Relaxed structures from a DFT study of interstitial H near the interface of amorphous La2O3 on amorphous SiO2

They can include metastable forms and reference structures, such as a clean host or a free molecule. Learned potentials proposed many of the starting structures, and made any amorphous part.

A periodic cell (HLa36O124Si35, charge +1), relaxed in r2SCAN:
196
Lattice="11 0 0 0 11 0 0 0 26.0342" pbc="T T T"
Si 1.435 3.838 0.034
La 4.825 10.489 0.003
O 4.608 5.789 0.099
O 0.841 8.131 0.349
O 5.687 8.147 0.262
La 1.312 0.822 0.47
O 7.351 10.897 0.541
O 9.923 0.45 0.822
La 8.65 2.954 0.761
O 2.742 3.231 0.834
La 10.46 6.118 0.786
O 0.099 3.456 0.872
O 2.972 10.382 1.101
La 2.85 7.105 1.392
O 6.121 3.305 1.495
H 10.214 8.77 1.527
O 8.806 5.002 2.161
O 9.682 8.523 2.304
La 7.114 9.101 2.44
O 5.348 10.598 2.446
O 0.995 6.061 2.561
La 6.444 5.38 2.71
O 1.268 0.948 2.898
O 8.574 2.085 2.86
O 4.098 5.763 2.931
La 10.037 0.131 3.325
La 2.68 3.872 3.325
La 6.294 1.629 3.417
O 2.711 8.308 3.412
La 3.095 10.659 3.515
O 6.415 7.537 3.965
O 4.005 2.201 4.076
La 0.313 7.566 4.208
La 9.568 3.954 4.259
O 7.942 10.214 4.321
O 6.912 4.125 4.495
O 0.969 3.705 4.893
O 0.321 9.812 4.867
La 4.044 7.155 4.973
O 10.099 1.698 5.065
O 3.576 4.938 5.606
O 9.971 5.89 5.589
O 6.366 1.502 5.715
La 1.231 1.556 5.839
O 2.964 10.734 6.001
O 1.816 7.363 6.05
La 7.446 8.553 6.079
La 5.347 3.536 6.21
La 8.463 1.042 6.525
La 1.453 5.142 6.799
O 5.277 8.204 6.83
La 1.289 9.441 7.077
O 8.736 3.156 7.564
O 7.365 10.313 7.623
O 10.618 0.18 7.71
La 4.856 10.542 7.727
O 1.49 2.817 7.753
La 8.803 5.651 7.805
O 8.892 7.964 7.832
O 6.277 4.984 8.056
O 5.02 2.043 8.287
O 10.919 5.278 8.621
O 2.803 9.854 8.67
O 2.909 5.423 8.851
La 4.839 6.828 9.064
La 10.554 2.857 9.233
La 9.319 9.839 9.199
La 7.009 2.989 9.285
La 3.172 2.965 9.41
O 5.213 9.152 9.781
O 8.849 1.374 10.026
O 8.589 4.54 10.139
La 1.184 6.11 10.474
O 0.16 8.626 10.537
O 1.147 3.705 10.754
O 2.603 1.239 10.919
La 2.802 9.826 10.91
O 6.14 6.592 11.113
O 3.209 7.304 11.132
O 8.502 9.841 11.435
O 4.159 3.832 11.544
O 6.516 2.436 11.585
La 6.363 8.878 11.699
La 8.039 5.372 12.147
La 8.505 1.157 12.252
Si 5.378 3.202 12.435
O 4.813 10.562 12.422
La 1.987 2.608 12.607
O 10.649 6.271 12.647
La 10.285 8.771 12.688
La 4.248 6.124 12.81
O 0.005 1.462 13.018
O 1.561 9.707 13.105
O 8.845 3.378 13.244
O 5.999 4.471 13.213
O 1.942 5.09 13.199
O 4.605 2.104 13.405
O 8.176 7.615 13.363
Si 4.737 0.494 13.714
Si 0.563 5.646 13.837
O 5.67 7.733 13.895
O 9.499 10.702 14.041
O 3.346 0.22 14.509
Si 10.599 0.798 14.458
Si 2.059 10.216 14.542
O 6.12 0.332 14.593
Si 7.123 7.754 14.601
Si 9.455 3.504 14.726
O 10.755 4.504 14.68
O 0.938 6.865 14.908
O 0.88 0.125 15.231
O 9.946 2.058 15.306
O 3.511 6.366 15.427
O 2.509 8.914 15.414
O 7.36 9.144 15.412
O 8.276 4.099 15.687
O 7.406 6.579 15.687
Si 2.214 7.373 15.763
Si 6.693 10.519 15.893
O 5.63 4.755 16.178
Si 7.228 5.133 16.36
Si 4.218 5.406 16.598
O 7.779 0.39 16.72
O 5.415 10.236 16.849
O 3.091 4.289 16.935
O 2.063 7.306 17.377
O 0.945 2.877 17.731
O 4.458 6.381 17.869
O 7.589 5.163 17.953
Si 8.257 1.143 18.062
O 9.867 1.32 18.141
O 7.542 2.59 18.188
Si 2.355 3.532 18.165
Si 3.318 7.41 18.418
Si 5.166 9.873 18.397
O 3.9 8.894 18.512
O 3.385 2.383 18.635
Si 10.734 2.541 18.762
O 9.741 3.821 18.927
Si 8.12 3.943 18.877
O 6.519 9.165 18.991
O 4.819 0.223 19.224
O 7.831 0.355 19.404
O 1.94 4.552 19.366
Si 3.746 1.289 19.765
O 2.865 6.935 19.87
Si 7.562 9.895 20.001
O 2.411 0.505 20.24
O 0.367 2.166 20.22
O 9.005 9.188 20.255
O 7.574 4.079 20.393
Si 2.485 5.518 20.537
O 4.383 2.125 21.007
Si 1.087 0.975 21.061
O 3.803 4.779 21.104
O 0.303 8.191 21.219
O 0.014 10.783 21.155
Si 10.225 9.392 21.324
O 6.734 10.032 21.381
O 1.464 5.914 21.744
Si 4.37 3.49 21.868
Si 7.416 3.84 21.971
Si 1.308 7.461 22.261
O 2.83 8.084 22.281
O 5.845 3.843 22.385
O 1.631 1.476 22.509
O 8.009 2.402 22.47
O 8.081 5.067 22.773
O 9.533 9.391 22.779
Si 6.282 10.036 22.896
O 3.491 3.263 23.218
O 4.729 9.661 23.197
O 6.404 0.516 23.537
Si 3.829 8.332 23.505
O 7.154 8.969 23.742
Si 7.547 1.652 23.842
Si 2.453 2.098 23.757
O 0.782 7.72 23.77
O 4.858 7.145 23.865
Si 8.742 8.687 23.971
O 9.017 7.115 24.099
Si 8.288 5.665 24.256
O 8.803 0.889 24.552
O 1.358 2.876 24.696
O 3.359 1.219 24.771
O 0.908 10.29 24.777
O 6.938 2.681 24.897
O 2.982 8.615 24.879
O 6.873 5.965 25.026
Si 1.272 8.77 24.967
O 9.182 4.781 25.219
Si 5.533 6.844 25.338
O 9.135 9.341 25.396
La 4.867 3.527 25.671
O 1.557 5.408 25.833
Si 8.797 10.873 25.863

A periodic cell (HLa36O124Si35, charge +1), relaxed in r2SCAN:
196
Lattice="11 0 0 0 11 0 0 0 26.0342" pbc="T T T"
La 4.782 10.365 0.082
La 1.187 0.691 0.173
Si 1.36 3.792 0.16
O 5.651 8.041 0.193
O 0.866 8.109 0.303
O 7.293 10.81 0.652
O 9.895 0.302 0.838
La 8.612 2.949 0.769
O 2.774 3.388 0.903
La 10.222 6.395 0.926
O 0.158 3.067 0.993
O 2.822 10.411 1.05
La 2.745 6.894 1.303
O 6.23 3.221 1.418
O 8.708 4.926 2.207
La 7.162 8.769 2.406
H 0.851 2.005 2.459
O 5.191 10.388 2.46
O 0.843 5.96 2.641
O 9.467 8.244 2.59
O 1.249 1.207 2.86
O 8.528 1.976 2.86
O 4.103 5.779 2.884
La 6.404 4.999 3.041
O 2.607 8.191 3.321
La 9.903 10.967 3.302
La 6.354 1.303 3.389
La 2.812 3.926 3.404
La 2.879 10.406 3.438
O 4.814 3.022 3.913
O 6.397 7.388 4.046
La 9.715 3.919 4.195
La 0.228 7.524 4.197
O 7.835 10.223 4.228
O 0.549 9.913 4.658
O 7.406 4.229 4.948
O 10.061 1.619 5.027
O 1.118 3.55 4.961
La 4.043 7.164 4.95
O 3.659 4.995 5.645
O 10.213 5.758 5.624
O 6.241 1.328 5.731
O 3.056 10.797 5.826
La 1.116 1.472 5.958
O 1.849 7.376 6.075
La 7.375 8.574 6.051
La 5.487 3.538 6.219
La 8.414 1.1 6.537
La 1.476 5.121 6.814
O 5.22 8.256 6.808
La 1.389 9.437 7.002
O 10.571 0.032 7.545
La 8.81 5.587 7.646
O 7.38 10.326 7.633
La 4.896 10.657 7.631
O 8.706 3.109 7.663
O 8.857 7.917 7.695
O 1.416 2.792 7.836
O 6.326 5.041 8.097
O 5.048 2.095 8.28
O 10.91 5.296 8.615
O 2.778 10.142 8.586
O 2.925 5.421 8.856
La 4.859 6.83 9.04
La 9.321 9.778 9.125
La 3.156 2.959 9.424
La 7 3.044 9.358
La 10.522 2.956 9.361
O 5.154 9.184 9.767
O 8.866 1.361 10.036
O 8.631 4.532 10.187
La 1.2 6.155 10.454
O 0.164 8.585 10.458
O 1.186 3.743 10.796
La 2.876 9.88 10.847
O 2.641 1.268 10.972
O 6.158 6.606 11.098
O 3.23 7.333 11.092
O 8.522 9.805 11.379
O 4.196 3.833 11.541
O 6.529 2.412 11.628
La 6.375 8.886 11.664
La 8.512 1.127 12.237
La 8.068 5.391 12.172
O 4.856 10.594 12.394
Si 5.397 3.207 12.458
La 2.012 2.633 12.648
O 10.671 6.277 12.64
La 10.312 8.772 12.633
La 4.27 6.142 12.775
O 0.031 1.446 12.987
O 1.603 9.687 13.046
O 8.869 3.365 13.224
O 6.022 4.486 13.216
O 1.983 5.119 13.187
O 4.615 2.121 13.435
O 8.206 7.638 13.351
Si 4.759 0.502 13.703
Si 0.594 5.646 13.821
O 5.698 7.742 13.87
O 9.523 10.678 14.004
Si 10.625 0.774 14.422
O 3.366 0.201 14.481
Si 2.088 10.187 14.491
O 6.132 0.324 14.588
O 10.807 4.468 14.636
Si 7.147 7.761 14.586
Si 9.493 3.484 14.7
O 0.953 6.846 14.911
O 0.902 0.085 15.186
O 9.978 2.034 15.277
O 3.542 6.337 15.407
O 2.547 8.884 15.361
O 7.372 9.138 15.418
O 8.332 4.104 15.67
O 7.433 6.571 15.658
Si 2.247 7.352 15.738
Si 6.714 10.521 15.888
O 5.679 4.735 16.166
Si 7.273 5.128 16.346
Si 4.258 5.375 16.572
O 7.819 0.4 16.677
O 3.146 4.237 16.901
O 5.457 10.255 16.875
O 2.097 7.294 17.351
O 0.993 2.828 17.701
O 4.486 6.35 17.845
O 7.634 5.165 17.942
Si 8.287 1.146 18.024
O 9.899 1.302 18.116
O 7.586 2.599 18.147
Si 2.401 3.489 18.131
Si 3.352 7.387 18.389
Si 5.188 9.861 18.412
O 3.931 8.87 18.483
O 3.415 2.341 18.636
Si 10.772 2.52 18.73
O 9.798 3.816 18.869
Si 8.176 3.938 18.854
O 6.529 9.157 19.035
O 4.815 0.189 19.26
O 1.981 4.524 19.314
O 7.834 0.366 19.357
Si 3.75 1.264 19.789
O 2.895 6.911 19.839
Si 7.569 9.934 20.014
O 0.371 2.149 20.202
O 2.412 0.499 20.285
O 9.005 9.23 20.288
O 7.672 4.031 20.39
Si 2.513 5.488 20.488
O 4.386 2.108 21.026
Si 1.084 0.988 21.088
O 3.826 4.763 21.079
O 0.268 8.178 21.219
O 0.023 10.789 21.235
Si 10.219 9.399 21.369
O 6.752 10.152 21.39
O 1.455 5.869 21.664
Si 4.407 3.489 21.857
Si 7.476 3.752 21.96
Si 1.287 7.401 22.209
O 2.788 8.069 22.221
O 5.896 3.824 22.332
O 8.006 2.275 22.438
O 1.609 1.562 22.521
O 8.184 4.909 22.823
O 9.517 9.361 22.819
Si 6.229 10.069 22.881
O 4.672 9.675 23.1
O 3.536 3.298 23.224
Si 3.815 8.326 23.418
O 6.329 0.514 23.606
O 4.876 7.159 23.737
O 0.788 7.555 23.739
O 7.091 8.978 23.705
Si 7.534 1.602 23.85
Si 2.467 2.17 23.758
Si 8.661 8.649 23.961
O 8.909 7.075 24.052
Si 8.263 5.596 24.28
O 8.736 0.786 24.607
O 0.855 10.146 24.58
O 1.384 2.921 24.74
O 3.316 1.222 24.758
O 2.98 8.565 24.814
O 6.998 2.713 24.851
O 6.781 5.844 24.948
Si 1.268 8.65 24.885
Si 5.462 6.771 25.228
O 9.164 4.849 25.351
O 9.017 9.235 25.43
La 4.896 3.481 25.686
O 4.424 5.741 25.906
Si 8.713 10.769 25.922
O 1.234 5.363 25.996

A periodic cell (HLa36O124Si35, charge -1), relaxed in r2SCAN:
196
Lattice="11 0 0 0 11 0 0 0 26.0342" pbc="T T T"
O 5.641 8.072 0.143
La 4.72 10.407 0.056
La 1.088 0.765 0.196
Si 1.24 3.842 0.168
O 0.884 8.142 0.314
O 7.196 10.874 0.563
O 9.779 0.364 0.822
La 8.506 2.993 0.808
O 0.014 3.069 0.889
La 10.114 6.498 0.916
O 2.653 3.514 0.956
O 2.806 10.571 1.024
O 6.121 3.305 1.396
La 2.636 6.729 1.41
O 8.676 4.979 2.173
La 7.077 8.865 2.395
O 5.183 10.358 2.4
H 0.991 0.715 2.538
O 0.571 5.963 2.643
O 9.425 8.361 2.619
O 8.375 2.018 2.908
O 4.125 5.813 2.928
La 6.47 5.155 3.164
La 9.845 0.006 3.272
O 2.434 8.092 3.322
La 2.857 10.421 3.426
La 6.216 1.333 3.464
La 3.019 3.75 3.536
O 5.282 3.395 4.01
O 6.342 7.514 4.048
La 9.861 4.032 4.098
La 0.223 7.59 4.211
O 3.085 1.558 4.333
O 7.782 10.283 4.259
O 0.596 10.063 4.721
O 10.15 1.705 4.918
O 1.137 3.646 4.917
La 3.989 7.301 5.016
O 7.598 4.663 5.23
O 10.315 5.779 5.592
O 6.312 1.425 5.771
La 1.237 1.524 5.812
O 3.722 5.036 5.754
O 3.441 9.851 5.807
La 7.424 8.499 6.028
O 1.804 7.356 6.144
La 5.606 3.641 6.3
La 8.498 1.056 6.432
La 1.517 5.109 6.805
O 5.408 7.982 6.966
La 1.456 9.453 6.979
O 10.552 0.014 7.547
La 8.801 5.498 7.462
O 7.441 10.294 7.592
La 4.947 10.543 7.594
O 8.711 3.025 7.664
O 8.918 7.851 7.659
O 1.459 2.759 7.795
O 6.385 4.964 8.236
O 5.074 2.024 8.319
O 2.786 10.448 8.545
O 10.895 5.215 8.594
O 2.945 5.341 8.896
La 4.912 6.71 9.011
La 9.348 9.743 9.059
La 10.547 2.89 9.286
La 3.166 2.81 9.385
La 7.038 2.913 9.363
O 5.091 9.158 9.749
O 8.912 1.28 10.046
O 8.664 4.374 10.273
La 1.223 6.061 10.406
O 0.27 8.605 10.447
O 1.186 3.679 10.789
La 2.845 9.848 10.777
O 2.64 1.206 11.033
O 6.187 6.585 11.127
O 3.229 7.284 11.107
O 8.536 9.749 11.36
O 4.212 3.776 11.524
La 6.367 8.867 11.619
O 6.526 2.308 11.65
La 8.089 5.344 12.144
La 8.553 1.088 12.218
Si 5.404 3.149 12.447
O 4.829 10.542 12.384
La 2.014 2.609 12.635
O 10.676 6.245 12.626
La 10.337 8.745 12.581
La 4.291 6.105 12.733
O 0.032 1.418 13.008
O 1.608 9.677 13.042
O 6.036 4.427 13.203
O 1.989 5.086 13.195
O 8.856 3.314 13.251
O 4.608 2.082 13.441
O 8.227 7.634 13.351
Si 4.752 0.461 13.68
Si 0.594 5.615 13.805
O 5.704 7.734 13.86
O 9.54 10.635 14.024
Si 10.633 0.741 14.435
O 3.385 0.16 14.504
Si 2.095 10.165 14.484
O 6.14 0.28 14.553
O 10.802 4.446 14.636
Si 7.155 7.748 14.563
Si 9.497 3.448 14.708
O 0.948 6.814 14.902
O 0.917 0.061 15.201
O 9.995 2.006 15.301
O 3.545 6.315 15.395
O 2.544 8.856 15.355
O 7.366 9.104 15.447
O 7.433 6.544 15.631
O 8.344 4.074 15.693
Si 2.244 7.323 15.716
Si 6.719 10.507 15.864
O 5.678 4.713 16.163
Si 7.275 5.111 16.327
O 7.824 0.411 16.633
Si 4.259 5.363 16.56
O 3.144 4.231 16.905
O 5.467 10.286 16.873
O 2.09 7.265 17.331
O 0.977 2.832 17.695
O 4.486 6.343 17.832
O 7.626 5.174 17.927
Si 8.276 1.155 17.984
O 9.886 1.304 18.11
O 7.577 2.607 18.124
Si 2.378 3.503 18.133
Si 3.346 7.381 18.363
O 3.918 8.869 18.432
Si 5.17 9.87 18.396
O 3.38 2.354 18.656
Si 10.756 2.524 18.724
Si 8.162 3.947 18.838
O 9.784 3.821 18.858
O 6.499 9.156 19.035
O 4.771 0.185 19.251
O 7.8 0.368 19.301
O 1.933 4.556 19.292
Si 3.721 1.267 19.8
O 2.888 6.926 19.817
Si 7.549 9.951 19.991
O 0.35 2.155 20.196
O 2.383 0.506 20.3
O 8.987 9.252 20.261
O 7.653 4.054 20.366
Si 2.484 5.512 20.472
O 4.375 2.109 21.023
O 3.798 4.761 21.02
Si 1.057 1.002 21.105
O 0.216 8.181 21.217
O 10.994 10.8 21.235
Si 10.181 9.414 21.369
O 6.75 10.21 21.36
O 1.439 5.901 21.653
Si 4.375 3.506 21.837
Si 7.445 3.794 21.942
Si 1.253 7.431 22.215
O 2.736 8.124 22.175
O 5.862 3.867 22.285
O 7.974 2.324 22.418
O 1.571 1.595 22.525
O 8.142 4.963 22.791
O 9.458 9.377 22.801
Si 6.181 10.142 22.839
O 4.622 9.743 22.977
O 3.484 3.347 23.18
Si 3.77 8.409 23.365
O 6.258 0.594 23.538
O 4.827 7.242 23.682
O 0.774 7.594 23.744
O 7.029 9.061 23.682
Si 7.474 1.656 23.831
Si 2.431 2.224 23.764
O 8.802 7.118 24.039
Si 8.587 8.694 23.955
Si 8.167 5.629 24.269
O 8.673 0.804 24.542
O 0.773 10.179 24.589
O 3.298 1.29 24.745
O 1.364 2.996 24.727
O 6.934 2.761 24.828
O 2.956 8.686 24.755
O 6.661 5.849 24.877
Si 1.249 8.704 24.902
Si 5.374 6.821 25.187
O 9.056 4.897 25.347
O 8.956 9.277 25.417
La 4.817 3.549 25.728
O 4.295 5.816 25.824
Si 8.63 10.822 25.883
O 1.074 5.407 25.983

A periodic cell (HLa36O124Si35, charge +1), relaxed in r2SCAN:
196
Lattice="11 0 0 0 11 0 0 0 26.0342" pbc="T T T"
Si 1.303 3.927 0.038
O 4.67 5.801 0.065
O 5.795 8.166 0.139
La 4.951 10.468 0.084
O 0.776 8.379 0.332
La 1.413 0.939 0.459
La 8.605 3.075 0.729
H 10.69 9.751 0.652
O 7.532 10.827 0.738
O 2.682 3.403 0.809
O 10.2 10.628 0.772
O 0.064 3.261 0.85
La 10.249 6.464 0.915
O 3.05 10.547 1.075
La 2.756 6.999 1.393
O 6.107 3.257 1.496
O 8.704 5.007 2.158
O 5.396 10.507 2.44
La 7.221 8.914 2.51
O 0.842 6.091 2.576
O 9.513 8.26 2.552
O 8.705 1.959 2.691
La 6.398 5.267 2.815
O 1.266 0.913 2.887
O 4.032 5.716 2.899
La 2.71 3.754 3.344
La 6.404 1.479 3.43
O 2.706 8.289 3.353
La 10.044 10.989 3.352
La 3.131 10.643 3.497
O 4.099 2.117 3.962
O 6.369 7.419 4.062
La 9.646 3.866 4.176
La 0.166 7.53 4.246
O 7.889 10.241 4.349
O 6.998 3.916 4.506
O 0.987 3.581 4.894
O 0.284 9.811 4.948
La 3.986 7.128 4.955
O 10.021 1.638 5.051
O 3.599 4.854 5.564
O 10.01 5.741 5.598
O 6.271 1.356 5.762
La 1.141 1.443 5.898
O 2.947 10.69 5.975
O 1.806 7.309 6.074
La 7.384 8.538 6.116
La 5.364 3.456 6.212
La 8.421 1.01 6.553
La 1.45 5.067 6.779
O 5.212 8.19 6.847
La 1.299 9.368 7.1
O 8.703 3.103 7.601
O 10.595 0.163 7.704
O 7.349 10.275 7.682
La 4.834 10.564 7.694
O 1.464 2.766 7.773
La 8.811 5.6 7.763
O 8.908 7.93 7.771
O 6.284 4.963 8.027
O 5.012 2.04 8.294
O 10.919 5.239 8.602
O 2.765 9.985 8.67
O 2.905 5.388 8.834
La 4.827 6.8 9.05
La 9.321 9.804 9.194
La 10.537 2.836 9.262
La 6.996 2.991 9.309
La 3.151 2.936 9.421
O 5.155 9.137 9.789
O 8.836 1.353 10.048
O 8.596 4.529 10.141
La 1.175 6.094 10.454
O 0.14 8.589 10.506
O 1.142 3.695 10.766
La 2.837 9.833 10.903
O 2.615 1.238 10.963
O 6.142 6.58 11.093
O 3.196 7.284 11.107
O 8.503 9.814 11.431
O 4.162 3.831 11.538
O 6.516 2.434 11.603
La 6.363 8.861 11.677
La 8.04 5.363 12.146
La 8.489 1.139 12.264
Si 5.374 3.206 12.441
O 4.841 10.569 12.407
La 1.983 2.61 12.629
O 10.664 6.266 12.639
La 10.292 8.758 12.675
La 4.244 6.122 12.796
O 10.986 1.471 13.002
O 1.566 9.709 13.089
O 5.992 4.477 13.216
O 1.957 5.089 13.204
O 8.826 3.376 13.256
O 4.599 2.11 13.409
O 8.193 7.588 13.366
Si 4.752 0.498 13.701
Si 0.575 5.643 13.833
O 5.686 7.718 13.88
O 9.516 10.689 14.038
Si 10.601 0.803 14.445
O 3.369 0.204 14.497
Si 2.067 10.221 14.524
O 6.143 0.347 14.569
Si 7.134 7.744 14.596
Si 9.457 3.51 14.728
O 10.769 4.493 14.664
O 0.942 6.86 14.908
O 0.899 0.151 15.207
O 9.946 2.059 15.299
O 3.526 6.39 15.413
O 2.499 8.922 15.406
O 7.368 9.149 15.379
O 8.304 4.136 15.703
O 7.413 6.604 15.722
Si 2.218 7.381 15.756
Si 6.733 10.535 15.861
O 5.647 4.774 16.18
Si 7.243 5.152 16.386
O 7.863 0.393 16.639
Si 4.244 5.449 16.59
O 3.112 4.346 16.945
O 5.479 10.285 16.855
O 2.078 7.318 17.372
O 0.967 2.96 17.727
O 4.494 6.443 17.845
Si 8.319 1.163 17.974
O 7.571 5.162 17.993
O 9.925 1.353 18.101
O 7.584 2.599 18.08
Si 2.383 3.59 18.175
Si 3.343 7.458 18.397
Si 5.177 9.922 18.393
O 3.9 8.954 18.462
O 3.397 2.419 18.619
Si 10.759 2.587 18.743
O 9.746 3.847 18.912
Si 8.123 3.913 18.868
O 6.499 9.203 19.043
O 4.824 0.273 19.211
O 7.867 0.392 19.311
O 1.999 4.595 19.398
Si 3.755 1.336 19.757
O 2.915 6.996 19.861
Si 7.555 9.988 19.996
O 2.425 0.553 20.243
O 0.383 2.218 20.203
O 8.978 9.252 20.283
O 7.591 3.882 20.401
Si 2.555 5.584 20.547
O 4.381 2.183 20.997
Si 1.105 1.039 21.057
O 3.9 4.868 21.095
O 0.033 10.842 21.136
O 0.288 8.236 21.207
Si 10.236 9.461 21.308
O 6.723 10.306 21.352
O 1.522 5.983 21.747
Si 4.405 3.547 21.857
Si 7.459 3.65 21.986
Si 1.313 7.53 22.251
O 2.817 8.187 22.263
O 5.895 3.776 22.407
O 1.634 1.568 22.498
O 8 2.185 22.513
O 8.224 4.808 22.785
O 9.562 9.488 22.776
Si 6.301 9.977 22.843
O 3.479 3.38 23.181
O 4.743 9.687 23.166
O 7.132 8.697 23.361
Si 3.821 8.379 23.495
Si 2.439 2.23 23.741
Si 8.698 8.559 23.746
O 6.6 0.262 23.79
O 9.091 7.018 23.755
O 4.796 7.146 23.827
O 0.798 7.81 23.763
Si 7.632 1.523 23.955
Si 8.351 5.626 24.167
O 1.337 3.024 24.653
O 0.985 10.42 24.691
O 8.93 0.872 24.775
O 3.363 1.386 24.776
O 6.9 5.995 24.834
O 6.947 2.587 24.919
O 2.998 8.67 24.885
Si 1.304 8.895 24.923
O 8.886 9.134 25.248
O 9.212 4.921 25.293
Si 5.569 6.845 25.254
La 4.839 3.511 25.681
O 1.306 5.511 25.918
Si 8.821 10.635 25.867

A periodic cell (HLa36O124Si35, charge +1), relaxed in r2SCAN:
196
Lattice="11 0 0 0 11 0 0 0 26.0342" pbc="T T T"
Si 1.34 3.951 0.049
La 4.871 10.47 0.112
O 5.682 8.136 0.222
O 0.908 8.253 0.316
La 1.351 0.99 0.592
O 7.408 10.851 0.628
O 10.014 0.403 0.78
La 8.683 3.023 0.777
O 2.695 3.373 0.821
O 0.095 3.337 0.888
La 10.277 6.457 0.949
O 2.942 10.464 1.087
La 2.797 7.019 1.433
O 6.092 3.281 1.523
O 8.756 4.991 2.199
O 5.335 10.548 2.437
La 7.223 8.964 2.486
O 0.881 6.118 2.603
O 9.5 8.284 2.557
O 8.603 2.039 2.822
La 6.441 5.304 2.828
O 1.301 1.022 2.913
O 4.077 5.715 2.92
La 10.022 0.04 3.297
La 6.348 1.519 3.441
La 2.696 3.793 3.36
O 2.731 8.292 3.403
La 3.098 10.621 3.53
O 6.381 7.475 4.041
O 4.066 2.171 4.057
La 9.609 3.897 4.245
La 0.182 7.572 4.247
O 7.898 10.271 4.33
O 6.962 4.011 4.561
O 0.968 3.631 4.907
O 0.376 9.869 4.858
O 10.067 1.632 5.04
La 4.008 7.13 4.985
O 3.571 4.885 5.591
O 9.995 5.798 5.627
O 6.292 1.395 5.768
La 1.176 1.483 5.859
O 2.997 10.696 5.986
O 1.808 7.337 6.087
La 7.4 8.547 6.099
La 5.326 3.464 6.219
La 8.441 1.015 6.521
La 1.433 5.103 6.791
O 5.244 8.179 6.857
La 1.317 9.412 7.079
O 8.726 3.118 7.573
O 10.599 0.143 7.682
O 7.362 10.294 7.662
La 4.853 10.565 7.708
O 1.467 2.78 7.765
La 8.795 5.614 7.783
O 8.887 7.938 7.784
O 6.269 4.953 8.057
O 5.005 2.027 8.305
O 10.909 5.253 8.622
O 2.777 9.963 8.672
O 2.903 5.399 8.846
La 4.833 6.8 9.055
La 10.543 2.848 9.248
La 9.321 9.811 9.182
La 7.002 2.971 9.29
La 3.152 2.944 9.418
O 5.172 9.141 9.79
O 8.85 1.351 10.031
O 8.588 4.516 10.141
La 1.181 6.1 10.462
O 0.146 8.585 10.514
O 1.143 3.692 10.764
La 2.835 9.829 10.903
O 2.617 1.236 10.957
O 6.147 6.58 11.104
O 3.209 7.289 11.115
O 8.506 9.821 11.424
O 4.167 3.826 11.54
O 6.52 2.422 11.593
La 6.367 8.866 11.681
La 8.044 5.359 12.141
La 8.506 1.139 12.247
Si 5.381 3.195 12.436
O 4.832 10.559 12.417
La 1.988 2.607 12.622
O 10.656 6.259 12.644
La 10.291 8.757 12.669
La 4.256 6.117 12.791
O 0.006 1.445 13.008
O 1.568 9.69 13.091
O 8.85 3.368 13.245
O 6.005 4.464 13.212
O 1.959 5.091 13.193
O 4.607 2.102 13.41
O 8.19 7.602 13.355
Si 4.742 0.49 13.708
Si 0.578 5.637 13.829
O 5.685 7.723 13.89
O 9.502 10.686 14.036
Si 10.603 0.782 14.448
O 3.35 0.21 14.498
Si 2.065 10.203 14.525
O 6.118 0.327 14.594
Si 7.139 7.748 14.591
Si 9.475 3.494 14.719
O 10.783 4.482 14.667
O 0.949 6.852 14.906
O 0.885 0.108 15.22
O 9.961 2.047 15.299
O 3.531 6.359 15.413
O 2.524 8.904 15.399
O 7.376 9.141 15.4
O 8.312 4.107 15.692
O 7.43 6.586 15.692
Si 2.23 7.364 15.747
Si 6.724 10.522 15.878
O 5.665 4.755 16.173
Si 7.261 5.139 16.362
Si 4.252 5.409 16.58
O 7.831 0.415 16.652
O 3.136 4.282 16.922
O 5.486 10.245 16.888
O 2.084 7.301 17.363
O 0.989 2.876 17.712
O 4.487 6.391 17.848
Si 8.305 1.159 17.995
O 7.613 5.169 17.961
O 9.914 1.332 18.101
Si 2.401 3.524 18.146
O 7.585 2.599 18.158
Si 3.344 7.415 18.393
Si 5.19 9.874 18.422
O 3.916 8.903 18.493
O 3.422 2.373 18.628
Si 10.77 2.552 18.733
O 9.781 3.833 18.897
Si 8.157 3.944 18.87
O 6.51 9.158 19.083
O 4.836 0.22 19.25
O 7.878 0.348 19.316
O 1.986 4.54 19.35
Si 3.78 1.303 19.78
O 2.893 6.937 19.847
Si 7.578 9.95 20.013
O 0.379 2.174 20.202
O 2.443 0.54 20.285
O 8.999 9.213 20.307
O 7.636 4.044 20.401
Si 2.534 5.515 20.508
O 4.426 2.148 21.008
Si 1.108 1.018 21.074
O 3.857 4.8 21.085
O 0.291 8.187 21.202
O 0.061 10.795 21.183
Si 10.248 9.415 21.328
O 6.809 10.258 21.396
O 1.495 5.905 21.703
Si 4.413 3.514 21.867
Si 7.464 3.803 21.98
Si 1.326 7.446 22.204
O 2.82 8.121 22.218
O 5.889 3.856 22.381
O 1.595 1.538 22.538
O 8.012 2.343 22.476
O 8.169 4.983 22.811
O 9.63 9.461 22.83
Si 6.273 10.143 22.878
O 4.723 9.721 23.048
O 3.511 3.304 23.201
Si 3.848 8.405 23.411
O 6.346 0.572 23.634
O 0.81 7.679 23.729
O 7.156 9.052 23.681
Si 2.425 2.204 23.776
O 4.856 7.219 23.802
Si 7.552 1.661 23.885
Si 8.72 8.718 23.936
O 8.964 7.147 23.964
H 0.104 10.35 23.986
Si 8.294 5.687 24.259
O 0.891 10.255 24.54
O 8.791 0.839 24.568
O 1.336 3.039 24.664
O 3.279 1.303 24.811
O 2.996 8.738 24.779
O 7.003 2.737 24.92
Si 1.33 8.701 24.903
O 6.835 5.978 24.951
O 9.192 4.942 25.326
Si 5.498 6.853 25.28
O 9.146 9.315 25.377
La 4.868 3.525 25.71
O 1.357 5.527 25.922
Si 8.82 10.842 25.904
O 4.525 5.8 26.016
